a-SiO2 terminated by OSi(CH3)3 (2.1 nm⁻²) and OH (2.1 nm⁻²), surface O atom (bonded to H and Si, and to Hf of the adsorbate; donating an H bond to O; 2.7 Å below the adsorbate-free surface's top heavy atom; one of 2 alike) beside intact adsorbed HfBr4, coverage 0.69 per nm² / PBEsol ΔSCF on r2SCAN+rVV10 geometries (remark: its lab check passed, but had no case like this; one small patch, and a learned potential made the glass; the surface is metastable, as it has a lower form) / core-level O 1s binding energy (from the vacuum level of the adsorbate-free surface, calibrated to one measured line): 538.03 eV / core-level O 1s binding-energy shift (relative to the substrate's own line): 0.48 eV
monoclinic HfO2 in P21/c, Ca on Hf's site next to N on O's site, charge +3, on the O site with 3 Hf at 2.04 to 2.14 Å, atom: N with 3 O at 1.40 to 1.46 Å and 3 Hf at 2.61 to 2.69 Å, part of the defect / r2SCAN ΔSCF (remark: such values missed their lab check) / core-level N 1s binding-energy shift (relative to N on O's site at charge -1): 9.28 eV / initial-state part of the N 1s shift (relative to N on O's site at charge -1): 8.43 eV / final-state (screening) part of the N 1s shift (relative to N on O's site at charge -1): 0.85 eV
GaAs in F-43m, Ga vacancy at the As core of the perfect 60° dislocation, Burgers vector 1/2⟨110⟩, line along ⟨110⟩, glide plane (111), core structure: glide set, with a 5/7 ring and a single period, one defect per 16.0 Å of line / r²SCAN (remark: this method missed its lab check in Si; includes the potential of a charged line, which depends on the cell) / binding energy to the dislocation (positive if they attract, Fermi level at mid-gap, charge +1 at the core and -2 in the bulk): 1.84 eV / binding energy to the dislocation (positive if they attract, charge +1): 2.60 eV / binding energy to the dislocation (positive if they attract, charge -1): 2.04 eV
rhombohedral LaAlO3 in R-3c, #167, nickel dopant on an aluminum site, net spin 1 μB at charge 0 and 2 μB at charge -1 / HSE06 / mass-weighted displacement ΔQ between the charge states (0/-1): 2.35 amu^½ Å / largest displacement of an atom between the charge states (0/-1): 0.14 Å
tetragonal ZrO2, aluminum dopant on a zirconium site / r2SCAN with HSE06 band edges (remark: this method missed its lab check) / highest stable charge: 3 e / lowest stable charge: -1 e
amorphous multicomponent oxide with In, Ga and Zn cations in a mole ratio of 2:3:1, O atom (bonded to 2 In and 2 Ga; 3.72 Å from the defect) at an O vacancy (charge 0; the missing O was bonded to 1 In and 2 Ga; nearest metals Ga at 1.6 Å, Ga at 1.6 Å, In at 2.3 Å, Ga at 3.5 Å and Ga at 3.8 Å) / LAK on r2SCAN geometries (remark: such values missed their lab check; a learned potential made the glass) / quadrupole coupling C_Q of ¹⁷O: 2.55 MHz
interstitial O in the near-interface region of the HfO2/GaN(0001) system, 5.4 Å into the GaN from interface 2, the N face, (000-1), of GaN against HfO2, bonded to 4 Ga at charge +2, bonded to 2 Ga + 1 N at charge 0 / HSE06 (remark: one site in one model; the defect moves or rebonds away from this site; this method missed its lab check) / isotropic N-14 hyperfine coupling of the atom with the most spin (charge state +1): 17.5 MHz
Mo in Im-3m, #229, Cl_Mo + O_i defect complex, 108-site supercell / PBEsol on rescaled r2SCAN geometries (remark: not checked against measurements; the interaction reaches far, so further shells and periodic images may matter; only an order of magnitude, with no vibrational entropy) / log10 of the equilibrium pairing constant (the pairs' concentration over the product of the lone atoms', all per host atom, in dilute solution at 100 °C): 25.5 / log10 of the equilibrium pairing constant (the pairs' concentration over the product of the lone atoms', all per host atom, in dilute solution at 400 °C): 13.9
N on O's site with added H near the interface of amorphous SiO2 on β-Ga2O3(-201), 3.1 Å into the β-Ga2O3 from interface 1 / HSE06 (remark: one site in one model; not checked against measurements) / passivation reaction energy (negative if exothermic) exchanging atoms with H2 molecules (Fermi level at mid-gap of β-Ga2O3): -1.62 eV
amorphous InGaZnO4 of low density (5.53 g/cm³), Ga atom (bonded to 4 O; 3.93 Å from the defect) at an O vacancy holding one H (charge -1; as H on metal; the missing O was bonded to 3 In and 1 Zn; nearest metals Zn at 2.1 Å, In at 2.3 Å, In at 2.5 Å, In at 2.5 Å and In at 2.8 Å) / LAK on r2SCAN geometries (remark: such values missed their lab check; a learned potential made the glass; it may ionize in a larger cell; metals trap two of the electrons, and in HSE06 such forms are almost never as stable as charge +1; the sign means little, as η is near 1) / quadrupole coupling C_Q of ⁷¹Ga: -8.7 MHz
amorphous Ga-Zn mixed oxide with a molar Ga-to-Zn ratio of 1:2, O atom (bonded to 1 Ga and 3 Zn; 3.13 Å from the defect) at interstitial H (charge -1; as H on metal; nearest metals Zn at 1.6 Å, Zn at 1.7 Å, Zn at 2.9 Å, Zn at 3.1 Å and Ga at 3.2 Å) / r²SCAN (remark: such values missed their lab check; a learned potential made the glass; usually not the lowest form at this charge) / quadrupole coupling C_Q of ¹⁷O: -2.62 MHz / field-gradient asymmetry η: 0.69
β-phase Si3N4 (0001) surface with areal densities of 6.0 NH2/nm² and 6.0 NH/nm², band of the scissor of CH2 bonded to two C (one mode per cell) at the reacting site after the step N-H* + Ru(EtCp)(dmpd) → N-Ru(EtCp)* + Hdmpd (dmpd = 2,4-dimethylpentadienyl), 1.5 nm² cell / r2SCAN+rVV10 (remark: not checked against measurements; the product may have lower forms) / infrared intensity (per cell, field normal to the surface): 0.3 km/mol
TS2 for Si–N bond cleavage in SiF3-NHBH2 (SiBN cluster model) by aqueous OH⁻, 3 further explicit waters, etchant at 1 mol/L, associative path; at this point: Si-N breaks and 2 H transfers / ωB97M-V/SMD//B3LYP-D4 / Si-N Wiberg bond order (bond to the leaving group): 0.42 / intrinsic atomic orbital charge on the central Si: 2.00 e / intrinsic atomic orbital charge on the leaving N: -0.90 e
rutile SnO2 in P42/mnm, #136, cadmium dopant on a tin site, charge 0, spin 1, about D2h symmetry, nucleus: Sn with 6 O at 2.06 Å, 7.07 Å from the atom with the most spin, mean of 2 alike / HSE06 (remark: the isotropic part lacks core polarization) / isotropic ¹¹⁹Sn hyperfine coupling a: 24.9 MHz / axial ¹¹⁹Sn hyperfine coupling b (A∥ = a + 2b): -1.63 MHz
clean Rh(111) surface, C atom (bonded to 3 H and S) of intact adsorbed MeSH, coverage 1.01 per nm² / RPBE ΔSCF on r2SCAN+rVV10 geometries (remark: not checked against measurements; at best metastable, as a reacted form is lower) / core-level C 1s binding-energy shift (relative to C bonded to 3 H and S in gaseous MeSH, after adding the adsorbate-free surface's work function): -1.62 eV
Sb_Se in free-standing monolayer penta-PdSe2 / HSE06 (remark: such sites, shapes and spins missed their lab check) / net spin moment (charge -1): 0.0 μB / distance from the Sb atom to its nearest neighbour, Pd (charge -1): 2.58 Å / Bader charge of the Sb atom (charge -1): 0.55 e
clean GaP(110), reaction Zn (adatom) + Ga (top layer) → Zn (top layer) + Ga (adatom) (an adatom's exchange into the top layer), 1.25 nm² cell / rev-vdW-DF2//r2SCAN+rVV10 (remark: not checked against measurements) / reaction energy: -0.08 eV
iridium interstitial in amorphous MgAl2O4, charge -1, Fermi level at mid-gap, mean over cells' lowest sites / HSE06 on r2SCAN geometries (remark: not checked against measurements; a learned potential made the glass) / solution energy (against a free Ir atom): -1.24 eV
gaseous GaH2(NMe2), name: (dimethylamido)dihydridogallium / binary-encounter-Bethe (BEB) theory on G0W0 levels//ωB97X-D3(BJ) (remark: not checked against measurements) / electron-impact ionization rate coefficient (Maxwellian electrons, kT = 2 eV): 3.9e-16 m³/s / electron-impact ionization rate coefficient (Maxwellian electrons, kT = 3 eV): 2.9e-15 m³/s / electron-impact ionization rate coefficient (Maxwellian electrons, kT = 5 eV): 1.7e-14 m³/s / electron-impact ionization rate coefficient (Maxwellian electrons, kT = 10 eV): 8.8e-14 m³/s
monoclinic Ga2O3, complex formed by a calcium dopant on a gallium site and a hafnium dopant on a gallium site, charge +1, spin 1/2, on the Ga site with 6 O at a mean 2.00 Å and the Ga site with 6 O at a mean 2.00 Å, about C1 symmetry, nucleus: Ca with 6 O at 2.15 to 2.31 Å, part of the defect, 2.29 Å from the atom with the most spin / HSE06 / quadrupole coupling eQVzz/h of ⁴³Ca: -3.63 MHz / field-gradient asymmetry η: 0.69 / net spin on the atom (in its Voronoi cell): -0.001 electrons / net s spin on the atom (in its PAW sphere): -0.001 electrons / net d spin on the atom (in its PAW sphere): -0.001 electrons
non-crystalline Ir50Ta50, melt-quenched, atoms at rest / r2SCAN + Kubo-Greenwood on PBEsol geometries (remark: this method missed its lab check on glasses; a learned potential made the glass) / residual resistivity: 185 μΩ cm
hydroxylated α-Al2O3(0001) (15.3 bridging OH/nm²), band of the antisymmetric Ru-C stretch of C bonded to O and Ru (mixed with the skeletal bend at Ru bonded to six C and O; one mode per cell) at the reacting site after the step Ru(chd)(CO)3 → Ru(chd)(CO)2* + CO (chd = 1,3-cyclohexadiene), 1.4 nm² cell / rev-vdW-DF2 (remark: the product may have lower forms) / mean length of the stretching bonds: 1.883 Å
Mo3Si in Pm-3n, #223, bromine trapped by the silicon vacancy, Br next to 12 Mo, including the vacancy's formation, Br taken from Br2 gas, removed Si referred to the pure element / PBEsol on rescaled r2SCAN geometries (remark: not checked against measurements) / solution energy (without zero-point energy): 5.08 eV / solution energy (with zero-point energy from r2SCAN): 5.09 eV
NbN in P-6m2, #187, oxygen trapped by the nitrogen vacancy, O next to 6 Nb and 2 N, including the vacancy's formation, O taken from O2 gas, removed N referred to the pure element / r²SCAN (remark: not checked against measurements) / solution energy (without zero-point energy): -1.38 eV / solution energy (with zero-point energy): -1.35 eV
dimerized Si(100) (2×1) carrying 5.1 I atoms/nm² on former H sites of an adlayer of one H per dimer atom, recoil ejection of SiI from the surface, kick along the outward normal to the group SiI as a whole, which has 3 Si-Si bonds to the surface and whose Si lies 2.35 Å below the highest atom, 1.18 nm² cell at 0 K, one trajectory after a recoil of 28.13 eV / r2SCAN molecular dynamics / gain in potential energy (at 8.91 fs): 0.89 eV / gain in potential energy (at 18.1 fs): 2.65 eV / gain in potential energy (at 27.41 fs): 4.26 eV / gain in potential energy (at 36.87 fs): 5.25 eV / gain in potential energy (at 46.49 fs): 6.07 eV / gain in potential energy (at 56.3 fs): 6.89 eV
reaction Zr(cyclo[C(CH3)CHCCHCH])* → Zr* + cyclo[C(CH3)CHCCHCH]* on Al-terminated D023-ZrAl3(110) / RPBE//rev-vdW-DF2 / activation barrier from the adsorbed reactant: 2.35 eV
GaN(10-10) from a bare start, with 3.0 N per nm² substituted, each by 3 Br, 0.99 nm² cell / r2SCAN+rVV10 (remark: a rebuilt layer, which a real surface needn't reach; from a provisional projection) / mean Br-Ga ICOHP (added Br bonded to 2 Ga): -4.21 eV / mean Br-Ga bond order ICOBI (added Br bonded to 2 Ga): 0.58
glassy SrTiO3, reaction Ti-O + HCl → Ti-Cl + H-O of one molecule with one Ti-O bond, at one 1.79 Å bond picked for a low transition state, with the attacked Ti bonded to 5 O, and the leaving O to 2 Ti and 1 Sr at angles of 106° and 157° to the bond, in the product / r2SCAN+rVV10 (remark: a learned potential made the glass; other bonds change too; the molecule falls apart with no barrier; the attacked bond doesn't fully break) / Bader charge of the attacked Ti: 2.23 e / Bader charge of the leaving O: -1.31 e / Bader charge of the molecule's Cl: -0.74 e / Bader charge of the transferred H: 0.63 e
a free-standing (111) film of 6 cation layers cut from polar orthorhombic (Pca21) Hf0.5Zr0.5O2, polar axis c, Hf and Zr in alternate planes, with 1 × (OH⁻ added on the positive face and H⁺ added on the negative face), doped with 2 La for Hf and 1 O vacancy per 45 Å² cell, dopants in the outermost cation layer at the polarization's negative face / one-shot HSE06 on r2SCAN+rVV10 orbitals and geometries (remark: not checked against measurements) / solution energy (taking up hexagonal La2O3 and giving off monoclinic HfO2): -0.753 eV per La
(110) CuCl surface, reaction Cu(dmpe)* + Cl* → Cu vacancy + CuCl(dmpe)(g) (dmpe = 1,2-bis(dimethylphosphino)ethane) at a top Cu atom (originally bonded to 3 Cl), 1.60 nm² cell / r2SCAN+rVV10 (remark: not checked against measurements; the whole slab distorted, so it may not be the real surface) / desorption energy of the etch product: 2.62 eV
Cu diffusion along the Σ7 (21-30)[0001] symmetric tilt grain boundary in hcp Ru / RPBE (remark: the same calculation in r2SCAN missed its lab check) / energy of the substitutional Cu above the most stable state of Cu there: 0.00 eV / energy of the pair of substitutional Cu and a vacancy on Ru sites above the most stable state of Cu there: 0.73 eV / energy of the Cu interstitial or interstitialcy above the most stable state of Cu there: 0.89 eV
clean Pt(111) surface, C atom (in C12H9Co2O6; bonded to 2 C, and to 2 Pt of the surface) of reacted dicobalt hexacarbonyl tert-butylacetylene (split into C12H9Co2O6 (on Pt) and H (on Pt)), coverage 0.94 per nm² / RPBE ΔSCF on r2SCAN+rVV10 geometries (remark: its lab check passed, but had no case like this; other products may be lower) / core-level C 1s binding energy (from the Fermi level, calibrated to one measured line): 283.94 eV